| formula | method | remark | result |
|---|---|---|---|
| glassy germanium-silicon-arsenic-tellurium-selenium (18 at.% Ge, 11 at.% Si, 27 at.% As, 21.6 at.% Te and 22.4 at.% Se) | a learned potential | - | volumetric mass density 4.486 g/cm3; atom density 33.10 atoms/nm³; average coordination 2.876 |
| glassy La17.9Nb11.4Hf5.2O65.6 | DFT-r2SCAN | a learned potential made the glass | DC dielectric constant 21.3 |
| glassy La17.3Hf11.7Al8.7O62.3 | r2SCAN with HSE06's shift | a learned potential made the glass | calculated Tauc gap 5.60 eV; refractive index (633 nm) 1.981 |
| glassy Si0.611C0.389:H (5 at.% H, 2.432 g/cm3) | r2SCAN+rVV10 | a learned potential made the glass | Young's modulus (Y) 167 GPa; average distance between bonded atoms 2.020 Å; per-atom formation energy 0.236 eV per atom; pressure P -5.4 GPa |
| glassy germanium-arsenic-sulfur (41 at.% Ge, 28 at.% As and 31 at.% S) | r2SCAN with HSE06's shift | a learned potential made the glass; this method failed a lab check: Tauc gap, between like materials | calculated Tauc gap 0.764 eV |
| glassy Si28.7B8Al3.2O32.5N27.7 | DFT-r2SCAN | a learned potential made the glass | DC dielectric constant 5.78 |
| glassy Sn13.9Zn12.4Si11.2O62.5 | r2SCAN+rVV10 | a learned potential made the glass | volumetric mass density 4.855 g/cm3; Young's modulus (Y) 89.2 GPa; avg. CN of cations 4.70; average distance between bonded atoms 1.926 Å; per-atom formation energy -2.08 eV per atom |
| glassy Si28.3B3.8Sr2.8O65.1 | r2SCAN+rVV10 | a learned potential made the glass | volumetric mass density 2.392 g/cm3; Young's modulus (Y) 57.2 GPa; avg. CN of cations 4.12; average distance between bonded atoms 1.733 Å; per-atom formation energy -2.94 eV per atom |